Simulation summary

| compound | system | method | remark | log10 of the forward rate constant (s⁻¹) from the ZPE-corrected barrier at 125 °C | log10 of the forward rate constant (s⁻¹) from the ZPE-corrected barrier at 400 °C |
|---|---|---|---|---|---|
| regular Si-Ge bond near the interface of SiO2 on Ge(001) | 0.2 Å into the amorphous SiO2 from interface 2, total charge +1, reaction: Si-H-Ge → Si-Ge + H on a nearby anion | HSE06 + transition-state theory with a kT/h prefactor | one path at one site in one model; an end point may not be fully relaxed; more than one step, with one saddle converged; not checked against measurements | -0.9 | 5.0 |